Q: What does r2SCAN+U give for CaCu3Cr2Sb2O12 in Pn-3?
A: The formation enthalpy is -1.81 eV atom⁻¹.

Q: What does r2SCAN+rVV10 give for Ba7SbS5 in Cmcm?
A: The cell volume per atom is 35.5 Å³/atom.

Task: estimate the DFT-r2SCAN result for W$_{6}$Ta$_{5}$Ti in Immm.
Answer: bulk modulus B 247 GPa

Task: estimate the DFT-r2SCAN result for Ni$_{3}$Mn$_{2}$Si in P6$_{3}$/mmc.
Answer: ρ × λ (worst axis) 20.0 ×10⁻¹⁶ Ω m²

Q: What does r2SCAN+U+rVV10 shifted to the HSE06 gap give for TlGeVI$_{6}$ in P312?
A: The n$_{∞}$ is 2.93, the electronic dielectric constant is 8.59, the index of refraction at 589 nm is 2.56, the birefringence in the long-wavelength limit is 0.378, the birefringence value (Δn) at λ = 589 nm is 0.022 and the photon energy hν at the 1 per micron onset of direct absorption is 0.76 eV.

Q: What does DFT-r2SCAN give for nickel trialuminide in Cmcm?
A: The L* value is 82, the CIELAB a* is 4, the b* coordinate in CIELAB colour space is -1 and the CIELAB chroma C* is 4.

Task: estimate the r2SCAN+rVV10 result for BaCeCuSe3 in Cmcm.
Answer: maximum sphere-projected spin moment 1.01 μ_B and min E(other magnetic orders) − min E(altermagnetic orders) -0.9 meV per magnetic atom

Task: estimate the r2SCAN+rVV10 result for CsYbGaS3 in Cmcm.
Answer: D(E$_{F}$) 0.55 per eV per atom